Simulation summary

Boltzmann equation in PET-MAD, on a structure that the potential relaxed and DFT didn't predicts that beryllium orthosilicate [Pmn2_1, #31] (temperature: 300) has a mean LTC at room temperature (phonon Boltzmann equation, machine-learned force field) of 78.42 W m⁻¹ K⁻¹, a lattice contribution to the thermal conductivity at room temperature, maximum over all directions (Boltzmann transport, machine-learnt potential) of 95.15 W m⁻¹ K⁻¹, a lowest principal lattice thermal conductivity (LTC) at room temperature from a phonon BTE calculation with a machine learning potential (MLP) of 61.04 W m⁻¹ K⁻¹, a max/min LTC anisotropy at room temperature (MLIP-BTE) of 1.56, a mean phonon thermal conductivity κph at room temperature for isotopically pure material (Boltzmann transport, machine-learned force field) of 79.29 W m⁻¹ K⁻¹ and a mean relative phonon linewidth at room temperature (BTE, machine-learning potential) of 0.37 %.